Calculated properties

| Formula | Space group | Functional | Formation energy [eV atom⁻¹] |
|---|---|---|---|
| SnHfSe2Te2 | P-3m1 | rVV10 | -0.5 |
| InCuAgSc | F-43m | RPA@r2SCAN | -0.3 |
| IrAgK2H6 | P-3m1 | r2SCAN-L | -0.3 |
| ZrTa3C4 | I4/mmm | AM05 | -0.7 |